Task: estimate the DD-PBE0 on HSE06 geometries result for C replacing O complexed with Zr replacing Hf in monoclinic HfO2 (space group #14) (charge +1, spin 1/2, on the O site with 3 Hf at a mean 2.08 Å, about C1 symmetry, nucleus: Hf with 7 O at 2.05 to 2.24 Å, 2.99 Å from the atom with the most spin) (remark: the isotropic part lacks core polarization).
Answer: A_iso(¹⁷⁷Hf) 7.74 MHz and ¹⁷⁷Hf anisotropic hyperfine parameter b (A∥ = a + 2b) 1.00 MHz